{"compound": "Ge1 Sc2 Te4", "space_group": "R3m", "method": "r²SCAN+rVV10", "formation energy from the elements [eV atom⁻¹]": -1.0}
{"compound": "Co5Al3", "space_group": "Im-3m", "method": "PBEsol+SOC", "magnetic moment per atom [μB per atom]": 0.5}